{"formula": "ThCr2Si2-type SrCo2P2", "xc": "r²SCAN", "remark": "the magnetic order is undecided", "net magnetic moment μ [μ_B/atom]": 0.23}